Computed values

Calculations on monoclinic Sn2Ge6TeSSe6 (Cm, no. 8) with HSE03 (remark: doubtful: it includes the strain energy of another functional's geometry) yield a mixing energy relative to SnGe3SSe3 and SnGe3TeSe3 in the Pm structure of 1.401 meV/atom.